DFT-r2SCAN predicts that the (011) surface plane of PbGa2O4 (space group Ama2) (remark: may be polar) has a surface energy per unit area of 1.11 J/m^2.

DFT-HSE06 predicts that BiCuS2 (space group Pnma) has a calculated smallest direct gap of 1.49 eV and a calculated SOC-corrected band gap of 1.09 eV. When BiCuS2 (Pnma) is measured, the band gap is 1.65 eV (approximate value) and the band gap is 1.65 eV.